DFT results

Compound; Space group; Case; Method; Mean outward shift of the defect site's first shell of neighbours [Å]; Largest shift of a host atom [Å]
Ba2SrP2O8; No. 166; neutral strontium-on-barium antisite defect, 26-atom supercell; DFT-PBEsol; -0.029; 0.076
MoTaS2Se2; No. 187; neutral molybdenum-on-tantalum antisite defect, 24-atom supercell; PBE+D3(BJ); -0.030; 0.032
NbMo3N4; No. 187; neutral missing molybdenum atom (site 2 of 2), 32-atom supercell; DFT-PBEsol; 0.023; 0.096
CoNiSi; No. 216; neutral silicon-on-cobalt antisite defect, 24-atom supercell; DFT-PBE; -0.088; 0.088
HfSiC2; No. 156; neutral missing silicon atom (site 2 of 3), 36-atom supercell; DFT-PBEsol; 0.403; 0.458
CSi3; No. 6; neutral missing silicon atom (site 2 of 9), 24-atom supercell; DFT-PBEsol; -0.501; 1.143
Ta2O5; Cmmm; neutral O vacancy (site 1 of 3), 28-atom cell; DFT-PBEsol; 0.056; 0.221
TaMo2Cu2Al6; Cm; neutral Cu-on-Al antisite (next to 5 Al, 3 Cu, 2 Mo and 2 Ta), 33-atom cell; DFT-PBE; -0.020; 0.201
HfZrCN; R3m; neutral Hf vacancy, 28-atom cell; DFT-PBEsol; 0.130; 0.150
InGa4P4Sb; No. 8; neutral indium-on-gallium antisite defect (site 2 of 4), 30-atom supercell; DFT-PBE; 0.134; 0.137
InGaAsSb; No. 160; neutral gallium-on-antimony antisite defect, 28-atom supercell; DFT-PBEsol; -0.168; 0.176
TiPt3Si4; No. 6; neutral missing platinum atom (site 1 of 3), 32-atom supercell; DFT (r2SCAN); -0.085; 0.252
Mg2GaAl3O8; Cm; neutral O vacancy (site 2 of 8), 28-atom cell; DFT-PBEsol; 0.022; 0.036
layered lithium cobalt dioxide; No. 166; neutral missing cobalt atom, 28-atom supercell; DFT-PBE; 0.178; 0.191
ordered Zr0.5Ti0.5N; No. 187; neutral missing nitrogen atom, 36-atom supercell; DFT-PBEsol; 0.052; 0.146
Sr5Si3; No. 140; neutral missing silicon atom (9-fold site), 32-atom supercell; DFT-PBEsol; -0.166; 0.198
Fe7Co6Ni; No. 10; neutral cobalt-on-iron antisite defect (site 3 of 4), 28-atom supercell; DFT-PBE; 0.032; 0.130
Hf9W4S; P63/mmc; neutral Hf-on-W antisite (next to 6 Hf and 6 W), 28-atom cell; DFT-PBEsol; 0.038; 0.040
Ru3Rh; No. 187; neutral rhodium-on-ruthenium antisite defect (next to 12 Ru), 36-atom supercell; DFT (r2SCAN); 0.010; 0.012
Mg2ZnO3; P-3m1; neutral O vacancy (site 3 of 4), 48-atom cell; DFT (LDA); 0.012; 0.013
HfZr2AlC4; No. 47; neutral zirconium-on-hafnium antisite defect, 32-atom supercell; DFT (r2SCAN); 0.020; 0.022
In4GaAlP6; No. 6; neutral aluminum-on-phosphorus antisite defect (next to 1 Ga and 3 In), 24-atom supercell; DFT-PBE; 0.087; 0.160
WMoSe3Te; No. 156; neutral selenium-on-tellurium antisite defect, 24-atom supercell; PBE+D3(BJ); -0.032; 0.032
CsCl-type ZnAu; -; neutral zinc-on-gold antisite defect, 32-atom supercell; DFT (r2SCAN); 0.028; 0.087
ScInGa2Se6; No. 164; neutral missing selenium atom (next to 1 Ga and 3 In), 40-atom supercell; DFT-PBE; -0.359; 1.710
Si3Ge5; Pmm2; neutral Ge vacancy (site 2 of 4), under +0.75% of biaxial strain in the (100) plane ({110} on the underlying cubic axes), 32-atom cell; DFT-PBEsol; -0.331; 0.440
CaGaGe; P63/mmc; neutral Ge-on-Ga antisite, 36-atom cell; DFT-PBEsol; 0.087; 0.378
Sc2GaAlO6; R3; neutral Al vacancy, 40-atom cell; DFT-PBEsol; 0.231; 0.288
KH3F4; R-3c; neutral K vacancy, 32-atom cell; DFT-PBE; 0.156; 0.442
Ti4CN3; No. 123; neutral missing carbon atom, 32-atom supercell; DFT-PBE; 0.085; 0.127
YB6 (yttrium hexaboride); No. 221; neutral missing yttrium atom, 28-atom supercell; DFT (r2SCAN); -0.011; 0.013
CoNi3Si8; No. 65; neutral missing nickel atom (site 2 of 2), 24-atom supercell; DFT-PBEsol; -0.071; 0.162